DFT results

* amorphous B56Al44 oxynitride with 39% N: r2SCAN+rVV10 (remark: a learned potential made the glass) dens. 2.520 g/cm³, Young's modulus 110 GPa, mean cation coordination number 3.58, mean bond distance 1.640 angstrom, per-atom formation energy -2.09 eV per atom
* Zr-Sc-O glass (cation ratio Zr:Sc = 69:31): r2SCAN+rVV10 (remark: a learned potential made the glass) dens. 4.943 g/cm³, Young's modulus 129 GPa, mean cation coordination number 6.23, mean bond distance 2.121 angstrom, per-atom formation energy -3.70 eV per atom
* In-Sn-W-O glass (cation ratio In:Sn:W = 58:26:16): r2SCAN+rVV10 (remark: a learned potential made the glass) dens. 6.822 g/cm³, Young's modulus 97.9 GPa, mean cation coordination number 5.69, mean bond distance 2.092 angstrom, per-atom formation energy -1.87 eV per atom
* La-Te-O glass (cation ratio La:Te = 35:65): r2SCAN+rVV10 (remark: a learned potential made the glass) dens. 5.515 g/cm³, Young's modulus 40.6 GPa, mean cation coordination number 4.98, mean bond distance 2.240 angstrom, per-atom formation energy -2.01 eV per atom
* Al-Hf-Sr-O glass (cation ratio Al:Hf:Sr = 55:26:19): r2SCAN+rVV10 (remark: a learned potential made the glass) dens. 5.213 g/cm³, Young's modulus 109 GPa, mean cation coordination number 5.30, mean bond distance 2.081 angstrom, per-atom formation energy -3.38 eV per atom
* non-crystalline nickel-titanium-zirconium (54 at.% Ni, 27 at.% Ti and 19 at.% Zr): r2SCAN (remark: a learned potential made the glass) dens. 7.153 g/cm³, average coordination number 12.1, mean bond distance 2.730 angstrom, per-atom formation energy -0.311 eV per atom
* Si-Sr-O glass (cation ratio Si:Sr = 58:42): a learned potential dens. 3.321 g/cm³, number density n 65.86 atoms/nm³, mean cation coordination number 5.207
* La-Al-Ge-Nb-O glass (cation ratio La:Al:Ge:Nb = 38:30:17:15): r2SCAN+rVV10 (remark: a learned potential made the glass) dens. 5.082 g/cm³, Young's modulus 91.9 GPa, mean cation coordination number 5.73, mean bond distance 2.176 angstrom, per-atom formation energy -3.14 eV per atom
* Ta-Y-Hf-O glass (cation ratio Ta:Y:Hf = 41:34:25): r2SCAN+rVV10 (remark: a learned potential made the glass) dens. 7.514 g/cm³, Young's modulus 107 GPa, mean cation coordination number 6.22, mean bond distance 2.128 angstrom, per-atom formation energy -3.49 eV per atom
* Hf-Ta-Zr-O glass (cation ratio Hf:Ta:Zr = 64:26:10): r2SCAN+rVV10 (remark: a learned potential made the glass) dens. 8.657 g/cm³, Young's modulus 131 GPa, mean cation coordination number 6.31, mean bond distance 2.080 angstrom, per-atom formation energy -3.51 eV per atom
* gallium-indium-tellurium glass (22 at.% Ga, 5 at.% In and 73 at.% Te): r2SCAN+rVV10 (remark: a learned potential made the glass) dens. 5.515 g/cm³, Young's modulus 24.2 GPa, average coordination number 2.90, mean bond distance 2.732 angstrom, per-atom formation energy -0.174 eV per atom
* Ba-doped SiO₂ glass (6 cation % Ba): r2SCAN+rVV10 (remark: a learned potential made the glass) dens. 2.524 g/cm³, Young's modulus 70.4 GPa, mean cation coordination number 4.17, mean bond distance 1.737 angstrom, per-atom formation energy -3.00 eV per atom
* germanium-tellurium-selenium glass (22 at.% Ge, 31 at.% Te and 47 at.% Se): r2SCAN+rVV10 (remark: a learned potential made the glass) dens. 4.660 g/cm³, Young's modulus 15.5 GPa, average coordination number 2.48, mean bond distance 2.494 angstrom, per-atom formation energy -0.0828 eV per atom
* Si₃₀Zr₆.₆O₄₃.₇N₁₉.₇ glass: r2SCAN+rVV10 (remark: a learned potential made the glass) dens. 3.089 g/cm³, Young's modulus 120 GPa, mean cation coordination number 4.34, mean bond distance 1.777 angstrom, per-atom formation energy -2.41 eV per atom
* Al-Y-Sr-O glass (cation ratio Al:Y:Sr = 62:25:13): r2SCAN+rVV10 (remark: a learned potential made the glass) dens. 3.850 g/cm³, Young's modulus 109 GPa, mean cation coordination number 5.18, mean bond distance 2.089 angstrom, per-atom formation energy -3.40 eV per atom
* In-Zn-W-O glass (cation ratio In:Zn:W = 53:37:10): r2SCAN+rVV10 (remark: a learned potential made the glass) dens. 6.620 g/cm³, Young's modulus 103 GPa, mean cation coordination number 5.11, mean bond distance 2.078 angstrom, per-atom formation energy -1.79 eV per atom
* Si₃₇.₃Ca₂O₂₉.₂N₃₁.₆ glass: r2SCAN+rVV10 (remark: a learned potential made the glass) dens. 2.844 g/cm³, Young's modulus 173 GPa, mean cation coordination number 4.15, mean bond distance 1.760 angstrom, per-atom formation energy -1.92 eV per atom
* non-crystalline iron-cobalt-boron (60 at.% Fe, 14 at.% Co and 26 at.% B): r2SCAN (remark: a learned potential made the glass) dens. 7.378 g/cm³, average coordination number 12.0, mean bond distance 2.427 angstrom, per-atom formation energy -0.00865 eV per atom
* Zr-La-Si-O glass (cation ratio Zr:La:Si = 61:24:15): r2SCAN+rVV10 (remark: a learned potential made the glass) dens. 5.164 g/cm³, Young's modulus 104 GPa, mean cation coordination number 6.17, mean bond distance 2.184 angstrom, per-atom formation energy -3.59 eV per atom
* amorphous Hf47La30Y15Ba8 oxide: r2SCAN+rVV10 (remark: a learned potential made the glass) dens. 7.385 g/cm³, Young's modulus 107 GPa, mean cation coordination number 6.47, mean bond distance 2.319 angstrom, per-atom formation energy -3.73 eV per atom
* Si-Al-Sr-O glass (cation ratio Si:Al:Sr = 70:15:15): r2SCAN+rVV10 (remark: a learned potential made the glass) dens. 2.683 g/cm³, Young's modulus 70.0 GPa, mean cation coordination number 4.35, mean bond distance 1.853 angstrom, per-atom formation energy -3.07 eV per atom
* Si-Mg-Al-O glass (cation ratio Si:Mg:Al = 59:33:8): r2SCAN+rVV10 (remark: a learned potential made the glass) dens. 2.649 g/cm³, Young's modulus 86.5 GPa, mean cation coordination number 4.26, mean bond distance 1.789 angstrom, per-atom formation energy -2.99 eV per atom
* Al-Hf-Ti-O glass (cation ratio Al:Hf:Ti = 34:33:33): r2SCAN+rVV10 (remark: a learned potential made the glass) dens. 5.779 g/cm³, Young's modulus 136 GPa, mean cation coordination number 5.57, mean bond distance 1.969 angstrom, per-atom formation energy -3.42 eV per atom
* germanium-arsenic-tellurium-selenium glass (10 at.% Ge, 10 at.% As, 58 at.% Te and 22 at.% Se): r2SCAN+rVV10 (remark: a learned potential made the glass) dens. 5.185 g/cm³, Young's modulus 18.5 GPa, average coordination number 2.38, mean bond distance 2.624 angstrom, per-atom formation energy 0.0258 eV per atom
* arsenic-tellurium glass (47 at.% As and 53 at.% Te): a learned potential dens. 5.378 g/cm³, number density n 31.49 atoms/nm³, average coordination number 2.624
* amorphous In85W10Zr5 oxide: r2SCAN+rVV10 (remark: a learned potential made the glass) dens. 6.948 g/cm³, Young's modulus 106 GPa, mean cation coordination number 5.69, mean bond distance 2.132 angstrom, per-atom formation energy -1.96 eV per atom
* amorphous Sb27Ga17Ge6Te50: r2SCAN+rVV10 (remark: a learned potential made the glass) dens. 5.663 g/cm³, Young's modulus 27.0 GPa, average coordination number 2.99, mean bond distance 2.764 angstrom, per-atom formation energy -0.0920 eV per atom
* Si₃₇.₄Zr₂.₈O₁₈.₅N₄₁.₃ glass: r2SCAN+rVV10 (remark: a learned potential made the glass) dens. 3.030 g/cm³, Young's modulus 180 GPa, mean cation coordination number 4.14, mean bond distance 1.757 angstrom, per-atom formation energy -1.61 eV per atom
* amorphous Fe67P23Ge10: r2SCAN (remark: a learned potential made the glass) dens. 7.075 g/cm³, average coordination number 11.4, mean bond distance 2.553 angstrom, per-atom formation energy -0.105 eV per atom
* (In₀.₅₄Ga₀.₂₅Al₀.₂₁)₂O₃ glass: r2SCAN+rVV10 (remark: a learned potential made the glass) dens. 5.842 g/cm³, Young's modulus 119 GPa, mean cation coordination number 5.17, mean bond distance 2.034 angstrom, per-atom formation energy -2.13 eV per atom
* Zr-Sr-Y-Al-O glass (cation ratio Zr:Sr:Y:Al = 49:30:15:6): r2SCAN+rVV10 (remark: a learned potential made the glass) dens. 4.926 g/cm³, Young's modulus 98.5 GPa, mean cation coordination number 6.19, mean bond distance 2.277 angstrom, per-atom formation energy -3.57 eV per atom
* Si-Al-Zr-O glass (cation ratio Si:Al:Zr = 59:30:11): r2SCAN+rVV10 (remark: a learned potential made the glass) dens. 2.751 g/cm³, Young's modulus 75.9 GPa, mean cation coordination number 4.22, mean bond distance 1.735 angstrom, per-atom formation energy -3.06 eV per atom